## RuSe2 [Pa-3]
r2SCAN+rVV10 results
shear modulus of elasticity: 106 GPa
modulus of elasticity in tension: 259 GPa

## MnIr7 [Fm-3m]
r2SCAN meta-GGA results
volume per atom: 14.1 Å³ per atom

## RhOSe [P21/c]
r2SCAN+rVV10 results
magnetic moment: 0.00 μ_B/atom

## Fe3TaSe5 [C2]
r2SCAN+rVV10 results
formation energy from the elements: -0.54 eV/atom

## MgAl3GeN5 [Pc]
r2SCAN meta-GGA results
ρ: 3.77 g/cm³
decomposition energy ΔE_d (compound minus competing phases): 8 meV atom⁻¹
atomisation energy per atom: 5.30 eV/atom

## NaCuMnGeO4 [Pc]
r2SCAN+U results
shear modulus of elasticity: 22 GPa
modulus of elasticity in tension: 62 GPa

## CaAu [Cmcm]
r2SCAN meta-GGA results
ρ: 7.81 g/cm³
decomposition energy ΔE_d (compound minus competing phases): -43 meV atom⁻¹
atomisation energy per atom: 3.60 eV/atom
DOS at the Fermi level: 0.63 per eV per atom

## Cu2HgSn2O4 [Pmn2_1]
r2SCAN+rVV10 results
formation energy from the elements: -1.21 eV/atom

## Ni2PdSnO5 [P1]
r2SCAN+U+rVV10 results
formation energy from the elements: -1.28 eV/atom

## Mg4(BH4)(BO3)2F [P2]
r2SCAN+rVV10 results
remark: without LO-TO splitting
top zone-centre optical mode: 2465 cm⁻¹

## SeO2 [Pbcm], spin polarisation off
r2SCAN+rVV10 results
shear modulus of elasticity: 21.1 GPa
modulus of elasticity in tension: 51.7 GPa

## CaBi2ZrS6 [C2/m]
r2SCAN meta-GGA results
formation energy from the elements: -1.22 eV/atom